Computed values

Crystal	Symmetry	Functional	Remark	Formation energy from the elements [eV atom⁻¹]
Li₂CsCl₂I	P2₁/m, no. 11	LDA	doubtful: it includes the strain energy of another functional's geometry	-1.87